First-principles data

an isolated Co adatom on Ag(111) under 3% biaxial compressive strain was studied in r2SCAN+rVV10, where its shortest distance to an Ag atom at the most stable adsorption site equals 2.56 Å, its adatom height at the lowest-energy site, relative to the outermost atom of the clean surface equals 1.94 Å, its Bader partial charge at the energetically preferred site equals 0.22 e, its absolute Hirshfeld spin moment of the adatom at its most stable site equals 2.15 μB and its hcp−fcc hollow-site energy difference equals 0.001 eV.